ωB97M-V//r2SCAN+rVV10 with a CCSD(T) cluster correction run on α-quartz SiO2(0001) with 9.7 geminal silanols per nm², etch step (*O)2Si(OH)2 + HCl(g) → (*O)SiCl(OH)2 + *OH (HCl breaking the Si-O back bond), 1.44 nm² cell (remark: r2SCAN+rVV10 missed its lab check on barriers) finished: intrinsic activation energy (relative to the adsorbed reactant) = 1.85 eV, transition-state energy relative to the separated reactants = 1.60 eV, E_b,rev = 0.54 eV, overall activation energy, taken as the largest climb from any state to a later one = 1.85 eV